Calculated properties

Q: What does LDA give for Fe2NiGa(100) surface (I4/mmm, tetragonal) (3.5-Å-thick slab)?
A: The vacuum work function is 4.45 eV.

Q: What does r²SCAN+SOC give for the (110) surface of ScAgZn2 (Fm-3m) (18.0 Å film)?
A: The density of states within about 0.2 eV of the Fermi energy is 0.360 states/eV per atom.

Task: estimate the LDA result for BaZn2Si2 (I4/mmm, tetragonal) (remark: doubtful: it includes the strain energy of another functional's geometry).
Answer: E_f -0.36 eV/atom

Q: What does r²SCAN give for a neutral Ge self-interstitial (Ge_{i}) in SrCaCuGe2Si (Fmmm, orthorhombic) (24-atom simulation cell)?
A: The maximum change in position of a host atom is 1.273 Å.

Q: What does GGA-PBEsol give for neutral interstitial N (N_{i}) in HfRu2FeC (P4/mmm, tetragonal) (30-atom simulation cell)?
A: The maximum change in position of a host atom is 0.159 Å.

Task: estimate the HSEsol result for Mo2S2SeTe (Cm, monoclinic).
Answer: theoretical bandgap energy 1.31 eV

Task: estimate the LDA result for VPtGa(100) surface (I4mm, tetragonal) (9.7-Å-thick slab) (remark: doubtful: it includes the strain energy of another functional's geometry).
Answer: surface energy σ 2.36 J/m²

Task: estimate the GGA-PBEsol result for Ni3Ge2(0001) surface (R-3m, rhombohedral) (6.1-Å-thick slab).
Answer: density of states within about 0.2 eV of the Fermi energy 0.668 states/eV per atom

Q: What does r²SCAN give for WPt5Cu4(101) surface (P4/mmm, tetragonal) (10.9-Å-thick slab)?
A: The surface energy σ is 2.13 J/m².

Task: estimate the MS-B86bl result for InGa2N2As(100) surface (Imm2, orthorhombic) (5.2-Å-thick slab).
Answer: vacuum work function 4.32 eV

Task: estimate the r²SCAN result for substitutional Zn on the Fe site (Zn_{Fe}) in Heusler FeCo2Ga (1 of 8 replaced).
Answer: density of states within about 0.4 eV of the Fermi energy 0.551 states/eV per atom, spin polarisation in the vicinity of the Fermi level -31.73 %, net spin magnetisation per cell 37.88 Bohr magnetons and largest atomic spin magnetic moment 2.977 Bohr magnetons

Task: estimate the HSE result for CrPd3Cu3 (P63/m, hexagonal) (remark: not the ground state).
Answer: theoretical bandgap energy 0.00 eV

Q: What does GGA-PBEsol give for YPt2Al (P63/mmc, hexagonal)?
A: The lowest zone-centre optic mode frequency (negative when imaginary) is 66.93 cm⁻¹.

Q: What does r²SCAN+D3(BJ) give for a neutral As interstitial in Ag3AsO4 (P-1) (32-atom cell, from the pure elements)?
A: The E_form is 1.92 eV.

Q: What does HSE give for BaH2Sn2O4 (P21/m, monoclinic)?
A: The theoretical largest eigenvalue gap in the neighborhood of the Fermi level is 2.765 eV and the theoretical HOMO-LUMO energy gap ΔEHL is 2.765 eV.

Task: estimate the LDA result for substitutional Cd on the Mg site (Cd_{Mg}) in MgRhZn (I4mm, tetragonal) (1 of 9 replaced).
Answer: density of states within about 0.4 eV of the Fermi energy 0.301 states/eV per atom

Q: What does LDA give for In3P2Sb (Cmc21, orthorhombic)?
A: The theoretical bandgap energy is 0.00 eV.

Task: estimate the OFR2 result for YIr2GaSi(100) surface (P4/nmm, tetragonal) (10.2-Å-thick slab).
Answer: density of states within about 0.2 eV of the Fermi energy 0.636 states/eV per atom

Q: What does PBEsol+DMFT give for Co2Ni(110) surface (I4/mmm, tetragonal) (3.4-Å-thick slab)?
A: The max. long-lived d moment (PM state) is 1.382 Bohr magnetons, the largest instantaneous d-shell magnetic moment is 1.788 Bohr magnetons and the mass enhancement m*/m is 4.387.

Q: What does HSE give for substitutional Ir on the Co site (Ir_{Co}) in Hf2CoGe2 (Cmmm, orthorhombic) (1 of 6 replaced)?
A: The density of states within about 0.4 eV of the Fermi energy is 0.324 states/eV per atom.

Task: estimate the HSE result for Ta3Nb4Mn(110) surface (P4/mmm, tetragonal) (11.3-Å-thick slab).
Answer: theoretical bandgap energy 0.00 eV

Q: What does optB88-vdW give for BaPbCl4 (P4/mmm)?
A: The E_f is -2.26 eV/atom.

Q: What does r²SCAN give for a neutral Sn vacancy (V_{Sn}) in Ag4SnBi (F-43m, cubic) (24-atom supercell, referenced to the pure elements)?
A: The E_form is 0.25 eV.

Q: What does r²SCAN give for a neutral Ir self-interstitial (Ir_{i}) in Y4Ir4Ga (C2/m, monoclinic) (27-atom simulation cell)?
A: The maximum change in position of a host atom is 0.619 Å.

Q: What does r²SCAN give for the (11-20) surface of Pt3Cu (R-3m) (8.2 Å film)?
A: The density of states within about 0.2 eV of the Fermi energy is 1.457 states/eV per atom.

Task: estimate the HISS+SOC result for IrGe(100) surface (Pnma, orthorhombic) (5.6-Å-thick slab).
Answer: vacuum work function 5.01 eV

Task: estimate the r²SCAN+rVV10 result for the (010) surface of Rb2CaZn2Se4 (C2/m) (6.2 Å film).
Answer: surface energy σ 0.69 J/m²

Task: estimate the r²SCAN result for V6Mo2Mn(010) surface (C2/m, monoclinic) (8.5-Å-thick slab).
Answer: density of states within about 0.2 eV of the Fermi energy 0.993 states/eV per atom

Q: What does r²SCAN give for a free-standing 2D crystal of TaWReS6?
A: The unit-cell edge length a is 3.205 Å, the b is 16.62 Å and the thickness between the outermost atoms is 3.171 Å.

Q: What does DD-r²SCANH give for substitutional Cl on the S site (Cl_{S}) (site 3 of 4) in AgS2 (Cc, monoclinic) (1 of 32 replaced)?
A: The theoretical HOMO-LUMO energy gap ΔEHL is 1.406 eV, the net spin magnetisation per cell is 1 Bohr magnetons and the largest atomic spin magnetic moment is 0.276 Bohr magnetons.

Task: estimate the PET-OMAD-S (machine-learned potential) result for Ti3ZnN(10-10) surface (P63/mmc, hexagonal) (19.6-Å-thick slab).
Answer: surface energy σ 1.73 J/m²

Task: estimate the PET-OMat-S (machine-learned potential) result for Ni substituting for Cu in CuHg2GaTe4 (I-42m) (1 in 4).
Answer: substitution energy E_sub 0.39 eV